Simulation summary

Within harmonic transition-state theory on RPBE//rev-vdW-DF2, the loss of one H atom from adsorbed CH₃CH₂C(O)CHCHC to the Rh(211) surface, leaving CH₃CHC(O)CHCHC* and H* is found to have a log10 of the forward rate constant in s⁻¹ at 200 °C of 9.3, a log10 of the forward rate constant in s⁻¹ at 300 °C of 10.0, a log10 of the forward rate constant in s⁻¹ at 400 °C of 10.5 and a log10 of the reverse reaction rate per site in s⁻¹ at unit coverages and 300 °C of 7.9. Within HSE, S adsorbed on free-standing monolayer 1T-ZrS₂ (remark: such values missed their lab check) is found to have a charge-state transition level (+2/0) referenced to the VBM of 0.32 eV, a charge-state transition level (+2/0) under the CBM of 1.74 eV, a (+2/0) charge transition level relative to the vacuum level of -6.79 eV, a charge-state transition level (0/-2) referenced to the VBM of 1.95 eV, a charge-state transition level (0/-2) under the CBM of 0.11 eV and a (0/-2) charge transition level relative to the vacuum level of -5.16 eV. Al/Ni-terminated NiAl(110) with one outermost Al atom replaced by Sb was studied in BEEF-vdW on rescaled rev-vdW-DF2 geometries (remark: the same calculation in rev-vdW-DF2 missed its lab check on pure metals), where its E_subst for Sb replacing Al, with μ(Sb) = E(SbH₃, gas) − (3/2)E(H₂, gas) and μ(Al) = E(solid Al) per atom equals -1.35 eV and its ΔE_seg (this site minus the equivalent site at 4.2 Å depth) equals -2.11 eV. Within LAK, Y3Tl5 (Cmcm) (r2SCAN structure, axes b < a < c) is found to have a v_F (Fermi-surface average) of 5.08 ×10⁵ m/s.